First-principles data

r2SCAN+rVV10 predicts that tetragonal KCu<sub>2</sub>As<sub>2</sub> (I4/mmm) has a formation energy of -0.27 eV/atom. HSE predicts that trigonal RaMgPH (P3m1) has a volume of 22.6 Å³/atom. r²SCAN gives tetragonal La<sub>2</sub>ZnO<sub>4</sub> (I4/mmm) an electron effective mass of 0.35 m_e. HSE predicts that rhombohedral Sr<sub>2</sub>AlTaO<sub>6</sub> (R-3) (using the Ca<sub>2</sub>AlTaO<sub>6</sub> cell parameters) has a calculated smallest direct gap of 5.374 eV.